| Compound | Symmetry | System | Theory | Result |
|---|---|---|---|---|
| Pd8W | I4/mmm | +1.2% shear strain between [100] and [001] | PBEsol | near-Fermi-level density of states (DOS, window half-width ≈ 0.2 eV) 0.771 states/eV per atom; strain energy 0.720 meV atom⁻¹; shear stress component 1.338 GPa |
| LuN2Ta | P63/mmc | - | optB88-vdW | cell volume per atom 12 Å³ per atom |
| AuBiSr | P-6m2 | - | PBEsol | calculated band gap Eg 0.0 eV |
| Fe4Ga5Ir | P4/mmm | - | SevenNet-l3i5 (machine-learned potential) | shear modulus (VRH average) 47.28 GPa; VRH Young's modulus 125.6 GPa; elastic stiffness constant C11 146.6 GPa; elastic stiffness constant C12 98.88 GPa; elastic stiffness constant C13 111.5 GPa; elastic stiffness constant C33 171.0 GPa |